Simulation summary

Within r2SCAN, SiO2 [P3121] (α-quartz structure, in tension along [0001], other stresses relaxed) is found to have a volume change (at 27.5% tensile strain) of 11.1 %, a volume change (at 30% tensile strain) of 11.3 %, a volume change (at 32.5% tensile strain) of 11.8 %, a volume change (at 35% tensile strain) of 12.2 %, a volume change (at 37.5% tensile strain) of 12.5 % and a volume change (at 40% tensile strain) of 13.2 %.

Within HSE06 on r²SCAN geometries, an O atom (bonded to 2 In and 2 Ga; 2.75 Å from the defect) at an O vacancy holding one H (charge +1; as H on metal; the missing O was bonded to 3 In and 1 Zn; nearest metals Zn at 2.0 Å, In at 2.0 Å, In at 2.7 Å, In at 3.1 Å and Ga at 3.3 Å) in InGaZnO4 (amorphous, quench rate = 3 K/ps) (remark: such values missed their lab check; a learned potential made the glass) is found to have a quadrupole coupling C_Q of ¹⁷O of -1.49 MHz.